Calculated properties

compound	symmetry	case	functional	result
cubic MoGe	P2₁3	-	DFT-PBEsol	density of states within about 0.2 eV of the Fermi level 0.725 states/eV per atom; melting point 1623 K
orthorhombic Mg₁₄SiBi	Amm2	-1.5% biaxial strain in the (001) plane	DFT-PBE	density of states within about 0.4 eV of the Fermi level 0.414 states/eV per atom; energy relative to the unstrained cell 2.381 meV/atom; mean in-plane stress, positive in tension -0.890 GPa